Simulation summary

| formula | space group | case | theory | result |
|---|---|---|---|---|
| Hf₂Zr₃Sb₃ (hafnium zirconium antimonide) | P6₃/mcm | Sb(Zr)⁰ center, 32-atom simulation cell | r2SCAN+SOC | density of states within about 0.4 eV of the Fermi level 0.575 states/eV per atom |
| Ta₂Co₆B (tantalum cobalt boride) | Fm-3m | - | AM05 | density of states within about 0.4 eV of the Fermi level 0.620 states/eV per atom; largest spin moment on one atom 0.000 μB |